## MoCr2Ge (No. 40)
r2SCAN results
lattice parameter a: 4.658 angstrom
lattice parameter b: 6.659 angstrom
unit-cell parameter c: 6.670 angstrom
volumetric mass density: 8.751 g/cm³
average distance from each atom to its closest neighbor: 2.394 angstrom
d_min(Cr–first shell): 2.329 angstrom

## wurtzite GeC (P63mc)
PBEsol results
static dielectric constant: 11